Calculated properties

r2SCAN predicts that the (100) facet of TiW2 (space group I4/mmm) (11.0 Å film) has an E_vac − E_F of 3.9 eV.

r2SCAN gives the (101) surface of YScCu (space group P4/nmm) (11.1 Å film) an E_vac − E_F of 2.8 eV.

PBEsol predicts that the (110) facet of HfRhCuZn (space group F-43m) (4.4 Å film) has an E_vac − E_F of 4.0 eV.

BEEF-vdW predicts that a (101) thin film of BaMgAu (about 12 Å thick (on the ordered crystal's own axes), with Si for the outermost Au) has an E_vac − E_F of 3.6 eV.

r2SCAN gives the (100) facet of Ta4Ir (space group I4/m) (10.7 Å film) an E_vac − E_F of 3.8 eV.

r2SCAN predicts that the (110) surface of MnRu2As (space group Fm-3m) (6.3 Å film) has an E_vac − E_F of 4.4 eV.

HSE06 predicts that the (100) facet of α-NbPt3 (9.1 Å film) has an E_vac − E_F of 5.0 eV.

HSE06 predicts that the (100) surface of Ta8V (space group I4/mmm) (9.7 Å film) has an E_vac − E_F of 3.8 eV.

HLE17 gives the (110) facet of TaW2Mo (space group F-43m) (4.5 Å film) an E_vac − E_F of 4.9 eV.

LDA gives the (110) facet of TiVO4 (space group I41md) (11.4 Å film) an E_vac − E_F of 5.9 eV.

PBEsol predicts that the (11-20) surface of eta-Ti3N2 (space group R-3m) (6.0 Å film) has an E_vac − E_F of 3.2 eV.

PBEsol predicts that the (11-20) facet of La3P2S (space group P-3m1) (4.2 Å film) has an E_vac − E_F of 2.4 eV.

HISS+SOC gives the (11-20) facet of NaZr2AsTe2 (space group R-3m) (5.9 Å film) (remark: doubtful: this k-mesh is coarse for a metal) an E_vac − E_F of 4.0 eV.

LDA predicts that the (11-20) facet of MgHfAs2 (space group R3m) (9.5 Å film) has an E_vac − E_F of 4.7 eV.

N12 predicts that the (10-10) facet of La2CrAl3 (space group P63/mmc) (14.8 Å film) has an E_vac − E_F of 2.5 eV.

TM predicts that the (110) surface of RuRh2Pt (space group P4mm) (7.6 Å film) has an E_vac − E_F of 5.2 eV.

r2SCAN+SOC gives the (100) facet of PtPd5 (space group C2/m) (6.7 Å film) an E_vac − E_F of 5.3 eV.

AM05 gives a (100) thin film of Ti6RuFe (about 11 Å thick ({110} on the underlying tetragonal axes), with Mn for the outermost Fe) an E_vac − E_F of 3.6 eV.

HSE06+D3(BJ) gives a 2D sheet of Ta2ReS5Se (space group Cm) (1 layer) (remark: doubtful) an E_vac − E_F of 6.2 eV.

PBEsol gives the (110) facet of MgLaYAg (space group P4mm) (10.6 Å film) an E_vac − E_F of 3.4 eV.

vdW-DF2 predicts that the (010) facet of La2PdCu (space group Amm2) (7.9 Å film) has an E_vac − E_F of 3.4 eV.

r2SCAN+rVV10 predicts that the (10-10) facet of CaCu2Si (space group P63/mmc) (10.5 Å film) has an E_vac − E_F of 3.5 eV.

r2SCAN+rVV10 gives phosphorus replacing tellurium (PTe) in a sheet of ScTeI (1 in 12) (remark: doubtful) an E_vac − E_F of 5.8 eV.

AM05 predicts that the (001) facet of V7Mo2 (space group C2/m) (8.5 Å film) has an E_vac − E_F of 3.1 eV.